PBEsol predicts that the (Ru_Ti + V_Ti) complex in C54 TiSi2 in No. 70 (in the lowest form on its migration path) (remark: a rival form or path lies close; not checked against measurements) has a relaxation volume of -9.5 Å³. RPBE predicts that Sn_Ni in Ni (remark: this method missed its lab check) has a relaxation volume of 9.1 Å³, a slope of the formation energy with tensile biaxial strain in the (111) plane of -144 meV/% and a slope of the formation energy with tensile strain under uniaxial stress along [100] of -29 meV/%. PBEsol gives Cd_Au in Au (remark: this method missed its lab check) a relaxation volume of 1.8 Å³, a slope of the formation energy with tensile biaxial strain in the (111) plane of -12 meV/% and a slope of the formation energy with tensile strain under uniaxial stress along [100] of -1 meV/%. r2SCAN gives the (Cu_Zn + V_Zn) complex in ZnO (in its lowest form at each charge) (remark: not checked against measurements) a relaxation volume (charge -1, Fermi level at the valence band top) of -1.7 Å³, a relaxation volume (charge -1, Fermi level at the conduction band bottom) of -3.3 Å³, a slope of the formation energy with tensile biaxial strain in the (001) plane (charge -1, Fermi level at the valence band top) of 25 meV/%, a slope of the formation energy with tensile strain under uniaxial stress along [100] (charge -1, Fermi level at the valence band top, minimum over orientations) of 3 meV/% and a slope of the formation energy with tensile strain under uniaxial stress along [100] (charge -1, Fermi level at the valence band top, maximum over orientations) of 13 meV/%.